a-HfO2 (6.7 F/nm²), surface Hf atom (bonded to 5 O and F, and to N of the adsorbate; 3.3 Å below the adsorbate-free surface's top heavy atom) beside intact adsorbed SiMe3(NMe2), adsorbed at an areal density of 0.84/nm²; HSE06 ΔSCF on r2SCAN+rVV10 geometries (remark: its lab check passed, but had no case like this; one small patch, and a learned potential made the glass; the surface is metastable, as it has a lower form; less sure for a transition metal in a compound); Hf 4f7/2 binding energy shift relative to the substrate peak 0.67 eV